Simulation summary

Calculations on tetragonal ZrVN$_{2}$ (zirconium vanadium nitride) (space group P4/mmm, #123) with HSEsol yield a computed band gap of 0.00 eV.
Calculations on rhombohedral ZnWF$_{6}$ (zinc tungsten fluoride) (space group R-3, #148) (lattice fixed to that of MnWF$_{6}$) with PW91 yield a computed band gap of 0.00 eV.
Calculations on tetragonal Li$_{2}$AgSn$_{2}$ intermetallic (space group I4$_{1}$/amd, #141) with DFT (PBE) yield a computed band gap of 0.00 eV.
With DFT (PBEsol), we obtain for cubic Ba$_{2}$TaTiO$_{6}$ (barium tantalum titanium oxide) (space group Fm-3m, #225) a computed band gap of 0.00 eV.
When unstrained GaP0.5As0.5 (alloy, F-43m) is measured, the band gap is 2.05 eV. Calculations on orthorhombic Ga$_{2}$PAs (space group Pmn2$_{1}$, #31) (+2% isotropic strain within the (001) plane) with HSE06@PBE yield a computed band gap of 1.60 eV.
Calculations on orthorhombic scandium tantalate (ScTaO$_{4}$) (space group Pmn2$_{1}$, #31) with HSE03 yield a computed band gap of 5.46 eV.
Calculations on trigonal GaAl$_{2}$P$_{3}$ (gallium aluminum phosphide) (space group P3m1, #156) (-1.5% isotropic strain within the (11-20) plane) with HSE06@PBE yield a computed band gap of 2.05 eV.
With DFT (PBE), we obtain for tetragonal Al$_{6}$P$_{5}$As (space group P-4m2, #115) a computed band gap of 1.47 eV.
Calculations on a sheet of GeBi2Se2Te2 with PW91 yield a computed band gap of 0.00 eV.
With DFT (PBEsol), we obtain for In3Al2BN6 (space group P31m) a computed band gap of 0.83 eV.
With DFT (PBE), we obtain for TaNbN2 (space group P-6m2) (P-6m2 order with 62% unlike pairs) a computed band gap of 0.00 eV.
Calculations on Cs2Au2Br5Cl (space group Fmm2) (+3% biaxial strain in the (001) plane, other dimensions held) with HSE06@PBE yield a computed band gap of 1.63 eV.